Calculated properties

Task: estimate the r²SCAN result for Ba₂Ir₃O₉ (I23).
Answer: maximum local magnetic moment 0.34 μB, μ_0M_s 0.00 T, absolute spin polarisation at the Fermi level 0.00 % and energy of the lowest non-ferromagnetic order relative to the ferromagnetic state -10 meV per magnetic atom

Q: What does r²SCAN+rVV10 give for P-3m1 CaMg2N2(0001) on I-42d CuBSe2(110)?
A: The work of separation per unit area is 0.411 J/m^2, the shortest film–substrate distance is 2.84 angstrom and the interface dipole potential step ΔV is -0.879 eV.

Task: estimate the r²SCAN+rVV10 result for zirconium digermanide (001) [Cmcm]/ditantalum silicide (101) [I4/mcm].
Answer: work of separation per unit area 2.94 J/m^2, shortest film–substrate distance 2.38 angstrom and work function difference (ZrGe₂ minus Ta₂Si) 0.263 eV

Q: What does r²SCAN+rVV10 with HSE06 band edges give for the ruthenium diantimonide (010) [Pnnm]/bismuth vanadate (11-1) [C2/c] heterointerface?
A: The band offset VBM(RuSb₂) − VBM(BiVO₄) is 1.71 eV and the band offset CBM(RuSb₂) − CBM(BiVO₄) is -0.908 eV.

Q: What does r²SCAN+rVV10 give for tantalum(110) [Im-3m]/magnesium sulfide (100) [Fm-3m], lattice match 2?
A: The shortest film–substrate distance is 2.67 angstrom and the interface dipole potential step ΔV is 2.80 eV.

Task: estimate the r²SCAN+rVV10 with HSE06 band edges result for the MgSe₂(110) [Pa-3]/hafnium trisulfide (001) [P2₁/m] heterointerface.
Answer: band offset VBM(MgSe₂) − VBM(HfS₃) 0.744 eV and band offset CBM(MgSe₂) − CBM(HfS₃) 1.47 eV

Q: What does r²SCAN+rVV10 with HSE06 band edges give for the beryllium selenide (110) [F-43m]/TaRuSb(110) [F-43m] heterointerface?
A: The band offset VBM(BeSe) − VBM(TaRuSb) is -1.10 eV and the band offset CBM(BeSe) − CBM(TaRuSb) is 0.984 eV.

Task: estimate the r²SCAN+rVV10 result for Pnma Ni2Ge(001) on Fm-3m CaF2(111) (remark: this method failed a lab check: work of separation).
Answer: work of separation per unit area 0.569 J/m^2

Q: What does r²SCAN+rVV10 with HSE06 band edges give for the magnesium silicide (111) [Fm-3m]/zinc oxide (11-20) [P6₃mc] heterointerface?
A: The band offset VBM(Mg₂Si) − VBM(ZnO) is 2.19 eV and the band offset CBM(Mg₂Si) − CBM(ZnO) is 0.208 eV.

Q: What does r²SCAN+rVV10 give for titanium nitride (001) on top of ditungsten carbide (111)?
A: The interface separation energy is 2.85 J/m^2, the work of adhesion (limited to the metal's work of cohesion) is 2.85 J/m^2, the contact angle is 53.3 ° and the equilibrium interfacial distance d0 is 1.75 angstrom.

Q: What does r²SCAN+rVV10 give for tungsten monoboride (001) [I4₁/amd]/potassium aurate (001) [Pmmm] (remark: this method failed a lab check: work of separation)?
A: The work of separation per unit area is 0.382 J/m^2.

Q: What does r²SCAN+rVV10 with HSE06 band edges give for the calcium titanate (010) [Pnma]/copper zinc germanium sulfide (001) [I-42m] heterointerface?
A: The band offset VBM(CaTiO₃) − VBM(Cu₂ZnGeS₄) is -1.61 eV and the band offset CBM(CaTiO₃) − CBM(Cu₂ZnGeS₄) is 0.657 eV.

Q: What does r²SCAN+rVV10 with HSE06 band edges give for 1L-phosphorene supported on molybdenum(111) (remark: the sheet didn't stay whole; this method failed a lab check: a barrier's change between two contacts, against spectra)?
A: The Ec − EF at the interface is 0.802 eV and the EF − Ev at the interface is 0.715 eV.

Q: What does HSE06+SOC give for In0.4375Ga0.5625As/AlAs on In0.375Al0.625As(110)?
A: The band offset CBM(AlAs) − CBM(In₀.₄₃₇₅Ga₀.₅₆₂₅As) is 0.668 eV, the band offset VBM(In₀.₄₃₇₅Ga₀.₅₆₂₅As) − VBM(AlAs) is 0.469 eV, the theoretical band gap of In₀.₄₃₇₅Ga₀.₅₆₂₅As is 0.724 eV and the theoretical band gap of AlAs is 1.86 eV.

Task: estimate the HSE06+SOC result for the germanium/GeSn (Sn fraction 0.125) heterojunction grown on Ge(110).
Answer: band offset CBM(Ge₀.₈₇₅Sn₀.₁₂₅) − CBM(Ge) -0.185 eV, band offset VBM(Ge) − VBM(Ge₀.₈₇₅Sn₀.₁₂₅) -0.266 eV, theoretical band gap of Ge 0.716 eV and theoretical band gap of Ge₀.₈₇₅Sn₀.₁₂₅ 0.266 eV

Task: estimate the a dielectric-dependent hybrid+SOC result for the strontium zirconate/SrZr₀.₂₅Sn₀.₇₅O₃ heterojunction grown on SrZr₀.₂₅Sn₀.₇₅O₃(001).
Answer: band offset VBM(SrZrO₃) − VBM(SrZr₀.₂₅Sn₀.₇₅O₃) 0.0756 eV, theoretical band gap of SrZrO₃ 5.91 eV and theoretical band gap of SrZr₀.₂₅Sn₀.₇₅O₃ 5.33 eV